Q: What does HSE06 ΔSCF give for a Zr atom (bonded to 7 O at 2.10 to 2.35 Å; 3.8 Å from the defect's centre; 1.3 Å into the orthorhombic Hf0.5Zr0.5O2 from the interface) at an O vacancy with added N (charge +5; 1.4 Å into the amorphous SiO2 from the interface) in a stack of orthorhombic Hf<sub>0.5</sub>Zr<sub>0.5</sub>O<sub>2</sub>(100)/amorphous SiO<sub>2</sub> stack (remark: atoms' shifts narrowly missed their lab check; one small model of the interface; the alloy is an ordered stand-in; includes a wider rearrangement of the stack; atoms move off their sites)?
A: The Zr 3d core-level shift vs. the average line in pristine orthorhombic Hf<sub>0.5</sub>Zr<sub>0.5</sub>O<sub>2</sub> is 1.47 eV.